wurtzite GaN in P63mc, interstitial Be, charge +2, C3v symmetry | PBEsol at r2SCAN's lattice | mean distance from Be to 3 N neighbours (for the defect's Be) 1.688 Å